First-principles data

[r2SCAN] HfAlB4 (P6/mmm), 2/2 superlattice: bulk resistivity at room temperature = 12.1 uOhm cm
[HISS] Pd3Si (Pm-3m): atomic volume = 14.0 Å3/atom